formula; symmetry; system; method; remark; result
hafnium orthosilicate (HfSiO₄); I4₁/amd; P substitutional on Si next to a La substitutional on Hf (P_Si–La_Hf), charge -1, spin 1/2, about C1 symmetry, nucleus: O with 1 P at 1.68 Å and 2 Hf at 2.11 to 2.18 Å, 1.68 Å from the atom with the most spin; r2SCAN on HSE06 geometries; this charge is never the stable one; "quadrupole coupling eQVzz/h of ¹⁷O -4.21 MHz; net spin on the atom (in its Voronoi cell) 0.154 electrons"
a-InGaZnO₄ (6.9 OH/nm²); -; "band of the skeletal bend at Si bonded to four O (mixed with the skeletal bend at O bonded to C and Si; rock of CH3 bonded to C; the higher in wavenumber of 2 such; one mode per cell) at the reacting site after the step O-H* + Si(OEt)4 → O-Si(OEt)3* + EtOH, computational cell 1.2 nm² in area"; rev-vdW-DF2; "such values missed their lab check in r2SCAN+rVV10; one small patch, and a learned potential made the glass; the product may have lower forms"; harmonic wavenumber 479 cm-1
beta-Si3N4; P63/m; B on Si's site next to C on Si's site, net spin 0 μB at charge -1 and 1 μB at charge -2; r²SCAN; "the pair isn't bound at some charges; from an extrapolated curve; such barriers missed their lab check, and real ones can be far lower"; classical capture barrier from the configuration-coordinate curves (electron capture at charge -1) 0.13 eV
the reaction Rh(acac)(cod)* → Rh(cod)* + acac* on Rh(211) precovered with 11.2 H per nm²; -; 1.78 nm² cell, acac: acetylacetonate, cod: 1,5-cyclooctadiene; r2SCAN+rVV10//rev-vdW-DF2; "the same calculation in rev-vdW-DF2 missed its lab check on clean surfaces' barriers; only an estimate, as no saddle converged; the slab's lower magnetic state isn't used"; activation barrier from the adsorbed reactant 0.51 eV